DFT results

Crystal & Symmetry & Theory & Remark & Result \\
\hline
tetragonal SbSnTi$_2$Zr$_2$ & No. 107 & GGA-PBEsol & without LO-TO splitting & maximum zone-center phonon frequency (no LO-TO splitting) 300 cm^-1 \\
La2InAl & P4/mmm & SCAN+rVV10 & - & E$_f$ -0.5 eV atom⁻¹ \\